DFT results

When cubic perovskite barium titanium oxide is calculated with DFT-PBEsol, the GH is 116.4 GPa, the Young's modulus (Voigt–Reuss–Hill average) is 287.1 GPa, the C11 is 316.5 GPa, the C12 is 111.4 GPa and the C44 is 126.6 GPa. When it is measured, the Young's modulus is 120 GPa (cubic, ceramic, above Tc), the C11 is 214 GPa (cubic), the C12 is 140 GPa (cubic) and the C44 is 119 GPa (cubic). When BaTiO3 (tetragonal, P4mm) is measured, the shear modulus is 67 GPa (polycrystal, 293 K, isotropic average from single-crystal data).

We ran DFT-PBEsol on Cd₂STe (#8) and found that its density is 6.623 g cm⁻³, its nearest-neighbor distance averaged over all atoms is 2.694 Å, its unit-cell parameter a is 7.348 Å, its unit cell dimension b is 3.921 Å, its length of lattice vector c is 7.280 Å and its ∠(a, c) of the conventional cell is 113.2 degrees.

We ran DFT-PBEsol on Ag3Pd3Sn2 (Pm) and found that its enthalpy of formation is -0.29 eV atom⁻¹.

When ZrGeO4 (Pmn21) is calculated with DFT-r2SCAN, the CBM effective mass is 0.42 m_0.

We ran DFT-PBEsol on Zr₄CN₃ (#65) ([001] axis strained by +2%, remaining dimensions unchanged) and found that its average DOS within approximately ±0.2 eV of the Fermi level is 0.297 states/eV per atom.

When tantalum(V) oxide (#65) is calculated with DFT-PBEsol (remark: doubtful: it includes the strain energy of another functional's geometry), the relative total energy (I4/mmm phase taken as zero) is -150.1 meV atom⁻¹.

We ran WC on MnFeCo₃Ni₃ (#99) and found that its net magnetic moment μ is 1.55 Bohr magnetons per atom.

We ran DFT (LDA) on GaAl₂B₃N₆ (#156) (P = 6 GPa) and found that its average DOS within approximately ±0.4 eV of the Fermi level is 0.037 states/eV per atom.